Calculations on the vacancy-Si pair (V_O–Si_Al) in θ-Al₂O₃ (#12) (charge 0, spin 1/2, on the Al site with 4 O at a mean 1.77 Å and the O site with 3 Al at a mean 1.79 Å, about C1 symmetry, nucleus: Al with 5 O at 1.87 to 2.04 Å, with the most spin) with r2SCAN on HSE06 geometries (remark: the isotropic part lacks core polarization) yield an isotropic ²⁷Al hyperfine coupling a of 543 MHz and an axial ²⁷Al hyperfine coupling b (A∥ = a + 2b) of 23.2 MHz. With HSE, we obtain for the vacancy-Ge pair (V_N–Ge_Al) in wurtzite AlN (#186) (charge -1, spin 1/2, about Cs symmetry, nucleus: Al with 4 N at 1.89 to 1.90 Å, 3.27 Å from the atom with the most spin, mean of 2 alike) (remark: this charge is never the stable one; the isotropic part lacks core polarization) an isotropic ²⁷Al hyperfine coupling a of 17.5 MHz and an axial ²⁷Al hyperfine coupling b (A∥ = a + 2b) of 1.17 MHz. With r2SCAN on HSE06 geometries, we obtain for the N-Al pair (N_O–Al_Zr) in Hf1 O4 Zr1 (#7) (polar orthorhombic phase, Hf and Zr in alternate (001) planes, charge +1, spin 1/2, on the O site with 1 Hf and 2 Zr at a mean 2.11 Å, about C1 symmetry, nucleus: Al with 4 O at 1.81 to 2.01 Å and 1 N at 1.93 Å, part of the defect, 1.93 Å from the atom with the most spin) (remark: the isotropic part lacks core polarization) an isotropic ²⁷Al hyperfine coupling a of -35.5 MHz and an axial ²⁷Al hyperfine coupling b (A∥ = a + 2b) of 0.65 MHz. With PBEsol on HSE06 geometries, we obtain for the H-Al pair (Hᵢ–Al_Y) in cubic Y₂O₃ (charge +2, spin 1/2, on the Y site with 6 O at a mean 2.28 Å, about C1 symmetry, nucleus: Al with 4 O at 1.80 to 1.82 Å, part of the defect, 3.09 Å from the atom with the most spin) (remark: the isotropic part lacks core polarization) an isotropic ²⁷Al hyperfine coupling a of -3.88 MHz and an axial ²⁷Al hyperfine coupling b (A∥ = a + 2b) of 0.38 MHz. Calculations on Al on Hf's site next to interstitial Li in monoclinic HfO2 (P21/c) (charge +1, spin 1/2, about C1 symmetry, nucleus: Al with 5 O at 1.82 to 1.95 Å and 1 Li at 2.41 Å, part of the defect, 1.9 Å from the atom with the most spin) with HSE (remark: the isotropic part lacks core polarization) yield an isotropic ²⁷Al hyperfine coupling a of -12.0 MHz and an axial ²⁷Al hyperfine coupling b (A∥ = a + 2b) of 0.75 MHz. With r2SCAN on HSE06 geometries, we obtain for the Si-Al pair (Si_Zr–Al_Zr) in monoclinic ZrO₂ (#14) (charge 0, spin 1/2, about C1 symmetry, nucleus: Al with 6 O at 1.87 to 2.02 Å, part of the defect, 4.98 Å from the atom with the most spin) (remark: a lower, rearranged state exists; the isotropic part lacks core polarization) an isotropic ²⁷Al hyperfine coupling a of 0.12 MHz and an axial ²⁷Al hyperfine coupling b (A∥ = a + 2b) of 0.31 MHz. Calculations on the N-Al pair (N_B–Al_B) in hexagonal BN (at the measured lattice, charge -1, spin 1/2, about C1 symmetry, nucleus: Al with 3 N at 1.80 Å, part of the defect, 2.41 Å from the atom with the most spin) with r2SCAN on HSE06 geometries (remark: this charge is never the stable one; a lower, rearranged state exists; the isotropic part lacks core polarization) yield an isotropic ²⁷Al hyperfine coupling a of 413 MHz and an axial ²⁷Al hyperfine coupling b (A∥ = a + 2b) of 28.7 MHz. Calculations on the Mg-Al pair (Mg_Ga–Al_Ga) in β-Ga₂O₃ (#12) (charge 0, spin 1/2, on the Ga site with 6 O at a mean 2.00 Å and the Ga site with 6 O at a mean 2.00 Å, about C1 symmetry, nucleus: Al with 6 O at 1.88 to 2.00 Å, part of the defect, 2.0 Å from the atom with the most spin) with PBEsol on HSE06 geometries (remark: the isotropic part lacks core polarization) yield an isotropic ²⁷Al hyperfine coupling a of -13.0 MHz and an axial ²⁷Al hyperfine coupling b (A∥ = a + 2b) of 0.52 MHz.